formula  system  method  remark  adiabatic electron affinity Eea [eV]  anion vertical detachment energy [eV]
gaseous Ta(NMe2)3  name: tris(dimethylamido)tantalum  ωB97M-V//ωB97X-D3(BJ)  not checked against measurements; the ion is at best metastable  -0.15  0.25